Formula & System & Method & Remark & Orders of magnitude in uptake-rate ratio, oxidized Ru over SiO$_2$, at 150 °C & Orders of magnitude in uptake-rate ratio, oxidized Ru over SiO$_2$, at 250 °C & Orders of magnitude in uptake-rate ratio, oxidized Ru over SiO$_2$, at 350 °C \\
\hline
disordered-RuO$_2$-terminated Ru(0001), 3.8 OH per nm² (a model of ruthenium's native oxide), versus amorphous SiO$_2$, 4.1 OH per nm² & initial uptake of trichloro(cyclopentadienyl)hafnium with no inhibitor, precursor at 10 Pa & transition-state theory on rev-vdW-DF2//r²SCAN+rVV10 (no better than guessing on published processes) & this method missed its lab check on sticking probabilities; first steps on ideal surfaces, not a film's selectivity; one patch of a glass that a learned potential made; the slab has a lower form; this approach missed its lab check on selectivity; uptake on SiO2 may be too low; uptake on oxidised Ru may be too high & 2.2 & 2.8 & 2.7 \\